{"compound": "C14H10N4O3", "space_group": "P-1", "method": "r2SCAN+rVV10", "average electron effective mass [m_0]": 9.00}
{"compound": "MnCo2NiN", "space_group": "P4/mmm, no. 123", "method": "r2SCAN meta-GGA", "interband imaginary permittivity ε″ at 3 eV": 13, "interband imaginary permittivity ε″ at 5 eV": 7.9}
{"compound": "MgAuZn11", "space_group": "C2/m, no. 12", "method": "r2SCAN meta-GGA", "N(EF) including spin-orbit coupling [per eV per atom]": 0.28}
{"compound": "Hf3NiAl2N", "space_group": "Fd-3m, no. 227", "method": "r2SCAN meta-GGA", "unscreened plasma energy of the conduction electrons [eV]": 1.61, "lowest plasmon energy [eV]": 17.35, "solar absorptance of an opaque sample [%]": 46, "VLT (10 nm film) [%]": 28, "average imaginary part of the interband relative permittivity (800–2500 nm)": 40}